With r2SCAN+rVV10//rev-vdW-DF2, we obtain for the reaction CHNH2* → NH2* + CH* on Co/Si-terminated CoSi2(110) (remark: the same calculation in rev-vdW-DF2 missed its lab check) a transition-state energy relative to the adsorbed reactant of 1.30 eV.
With r2SCAN+rVV10//rev-vdW-DF2, we obtain for the reaction CHNH* → HCN* + H* on Si-terminated Mo3Si(110) (remark: the same calculation in rev-vdW-DF2 missed its lab check) a transition-state energy relative to the adsorbed reactant of 1.51 eV.
Calculations on MoO(C6H6)* → MoO* + C6H6* on Mo(110) with optB88-vdW//rev-vdW-DF2 (remark: the same calculation in rev-vdW-DF2 missed its lab check; the saddle has no imaginary mode on a rigid slab) yield a transition-state energy relative to the adsorbed reactant of 0.58 eV.
Calculations on bond cleavage in MoO(OH)Cl* yielding Mo(OH)Cl* and O* on the Mo/N-terminated (001) facet of β-phase Mo2N with RPBE//rev-vdW-DF2 yield a transition-state energy relative to the adsorbed reactant of 1.14 eV.
Calculations on the decomposition of adsorbed MoOI4 to adsorbed MoOI3 and adsorbed I on the silicon-terminated (10-11) face of hexagonal MoSi2 with r2SCAN+rVV10//rev-vdW-DF2 (remark: the same calculation in rev-vdW-DF2 missed its lab check; the saddle has no imaginary mode on a rigid slab; the saddle is mainly another motion than the bond's breaking; further bonds break past the saddle) yield a transition-state energy relative to the adsorbed reactant of 0.11 eV and an apparent activation energy relative to the gas-phase reactant of -4.28 eV.
Calculations on the elementary step WOF3* + * → WF3* + O* on tetragonal WSi2(112) with Si termination with optB88-vdW//rev-vdW-DF2 (remark: the same calculation in rev-vdW-DF2 missed its lab check; a much lower path may exist) yield a transition-state energy relative to the adsorbed reactant of 1.36 eV.
Calculations on the reaction SiHCl* → SiH* + Cl* on Si-terminated ZrSi2(021) (axes c < a < b) with RPBE//rev-vdW-DF2 yield a transition-state energy relative to the adsorbed reactant of 0.59 eV.
With optB88-vdW//rev-vdW-DF2, we obtain for the reaction cyclo[CH(SiI)CHCHCHCH]* → (Cp)* + SiI* on Ni-terminated δ-Ni2Si(100) (axes b < a < c) (remark: the same calculation in rev-vdW-DF2 missed its lab check) a transition-state energy relative to the adsorbed reactant of 0.61 eV.